Calculated properties

Calculations on BaIn2As2 (001) in P2/m (outermost layer In, subsurface As, from the bulk band edges) with HSE06 yield an E_vac − E_CBM of 3.01 eV.
With r2SCAN+rVV10, we obtain for the Ge–S antisite pair in orthorhombic GeS (charge: 0) an E_f (close antisite pair) of 2.78 eV.
With r2SCAN with HSE06 band edges, we obtain for Se on As's site in FeSi4As4 in P1 (site 1a at 0.16 0.02 0.31, in the growth that favours it most) an E_f(q = +1, E_F = E_VBM) of -0.32 eV, an E_f(q = 0, E_F = E_VBM) of 1.39 eV and an E_f(q = -1, E_F = E_VBM) of 3.31 eV.
Calculations on the (121) surface of YCrO3 in Pnma (ending in O over 3 O) with r2SCAN+U yield an energy of filled surface states above the top of the valence band of 0.48 eV, an onset of empty surface states below the bulk CB edge of 0.48 eV and an isotropic surface stress f (tensile positive) of 1.5 N/m.
With r2SCAN+U, we obtain for InV2O6 (010) in P-1 (outermost layer O, subsurface V) an O surface-atom displacement along the outward normal, referenced to the slab center of 0.20 Å.
Calculations on CuAlTeO6 (100) in P42nm (outermost layer 3 O, subsurface CuAlTe, pattern: 2 of 2 that end so) with r2SCAN yield an O surface-atom displacement along the outward normal, referenced to the slab center of 0.14 Å.
Calculations on a defect pair of a Cu monovacancy and a Cu monovacancy in cuprite (Cu2O) with HSE06 (remark: shallow levels aren't counted) yield a highest stable charge state of 0 e and a lowest charge at which the defect is stable of -2 e.
With r2SCAN, we obtain for Rh2CrSn (001) in I4/mmm (outermost layer 2 Rh, subsurface CrSn) a WF of 4.57 eV.
With r2SCAN+rVV10, we obtain for Ge4TeSe3 in R3m a theoretical SOC-corrected minimum direct gap of 0.17 eV.
Calculations on Ba3SrS4 (001) in P4/mmm (outermost layer BaS, subsurface SrS, from the bulk band edges) with HSE06 yield an ionization energy of 4.72 eV.
Calculations on LaBN2 (1-10) in P-1 (outermost layer N, subsurface B2N) with r2SCAN yield a N surface-atom displacement along the outward normal, referenced to the slab center of -0.29 Å.
Calculations on CuCrS2 (11-20) in R3m (outermost layer CuCrS2, subsurface CuCrS2, from the bulk band edges) with r2SCAN yield an ionization energy of 5.38 eV.
Calculations on interstitial As in B2AsP in P-4m2 with r2SCAN with HSE06 band edges yield an unpaired electron number in the q = +1 state of 0.00, an unpaired electron number in the q = 0 state of 1 and an unpaired electron number in the q = -1 state of 0.00.
Calculations on the (001) surface of ErPtAl in Pnma (ending in Er over Pt) with r2SCAN yield a WF of 3.34 eV.
Calculations on Pb3SnTe4 (001) in P4/mmm (outermost layer PbTe, subsurface SnTe, from the bulk band edges) with HSE06 yield an ionization energy of 4.08 eV.
Calculations on interstitial Ge in PdGeO4 in C2/m with r2SCAN+rVV10 with HSE06 band edges (remark: further charges may be stable) yield an unpaired electron number in the q = +4 state of 0.00 and an unpaired electron number in the q = +3 state of 1.
Calculations on an O monovacancy in double perovskite Ba2DyNbO6 with r2SCAN with HSE06 band edges (remark: further charges may be stable; The perfect crystal gains by a distortion that a defect or a carrier set off in another calculation, so it is probably unstable at 0 K, and these numbers are for the undistorted form) yield an emission FWHM at room temperature for hole capture in charge state +1 of 0.63 eV.
Calculations on Ba3SnO (011) in Imma (outermost layer half a plane of O, subsurface Ba) with r2SCAN+rVV10 yield an O surface-atom displacement along the outward normal, referenced to the slab center of -0.58 Å.
With r2SCAN, we obtain for Sc2Nb3Ge4 (100) in Pnma (outermost layer 3 Ge, subsurface 3 Nb) an isotropic surface stress f (tensile positive) of 0.2 N/m.
Calculations on a Sc dopant on a Ga site in ZnInGaO4 in R3m (under the most favorable growth conditions for the defect) with r2SCAN with HSE06 band edges yield a formation energy with the Fermi level at midgap of 0.42 eV.
Calculations on Ba6TeSe2S3 (100) in C2/m (outermost layer Ba2TeS, subsurface BaSeS and, on the other side, outermost layer BaSeS, subsurface Ba) with r2SCAN+rVV10 yield a mean E_surf of 0.42 J/m^2, an energy of filled surface states above the top of the valence band of 0.33 eV and a mean surface stress (f_xx + f_yy)/2 (tension positive) of 0.6 N/m.
Calculations on a Si dopant on an Al site in InAlSb2 in P-4m2 with r2SCAN+rVV10 with HSE06 band edges yield a 0–0 transition energy for hole capture starting from charge state 0 of 1.05 eV, a structural relaxation energy after a defect of charge 0 captures a hole of 0.11 eV, an average phonon energy ⟨ħω⟩ for hole trapping at a defect of charge 0 of 24 meV, a HR factor S, lower limit (h⁺ capture, charge state 0) of 4.8, a crossing-point barrier for nonradiative multiphonon hole capture by the center in charge state 0 of 1.94 eV and a PL band maximum ħω_max for radiative capture of a VBM hole in charge state 0 of 0.93 eV.
Calculations on Mg on Zr's site next to N on O's site in monoclinic ZrO2 in P21/c with r2SCAN yield a lowest energy found at a separation of 4.63 Å relative to the nearest-neighbor pair (charge state -3) of -0.34 eV and a lowest energy found at a separation of 4.94 Å relative to the nearest-neighbor pair (charge state -3) of -0.36 eV.
Calculations on a Li dopant on a Be site in MgBeSi2P4 in I-4 (under the most favorable growth conditions for the defect) with r2SCAN with HSE06 band edges (remark: further charges may be stable) yield a formation energy with the Fermi level at midgap of 0.40 eV.